DFT results

DFT (r2SCAN) predicts that Cu1 S3 Sr1 Y1 (Pnma) has an effective hole mass parallel to b of 0.57 m_e, a hole effective mass along a of 1.6 m_e and a hole mass parallel to the c-axis of 3.3 m_e. DFT (r2SCAN) predicts that Nd3 O7 Ta1 (C222₁) has a hole effective mass along a of 1.1 m_e, an effective hole mass parallel to b of 3.6 m_e and a hole mass parallel to the c-axis of 4.7 m_e. r2SCAN+rVV10 gives Au1 Hg1 Rb1 Se2 (P2/c) an effective hole mass along a direction tilted 4° from the normal to the b–c plane of 0.53 m_e, an effective hole mass parallel to b of 0.55 m_e and a valence-band hole effective mass at an angle of 4° to c of 1.4 m_e. r2SCAN+rVV10 predicts that C₁₂H₁₂Cl₄N₂O₄ (C2/c) has an effective hole mass parallel to b of 2.9 m_e and a hole mass parallel to the c-axis of 6.0 m_e. r2SCAN+rVV10 predicts that C₉H₁₂N₈ (P-1) has a hole effective mass at 7° from the a axis of 10 m_e and a hole effective mass at 3° from [01−1] of 25 m_e. r2SCAN+rVV10 predicts that 2MC-Sb₅O₇I has an effective hole mass parallel to b of 0.61 m_e, a hole effective mass at 2° from the a axis of 4.9 m_e and a hole effective mass at 2° from the normal to the ab plane of 22 m_e. r2SCAN+rVV10 predicts that C₁₇H₁₂FN₃OS₂ (P-1) has a hole effective mass at 5° from [111] of 4.0 m_e and a hole effective mass at 5° from [11−1] of 38 m_e. DFT (r2SCAN) predicts that Li4TiSe4 (I-42m) has a hole eff. mass (ab plane) of 1.7 m_e and a hole mass parallel to the c-axis of 6.5 m_e.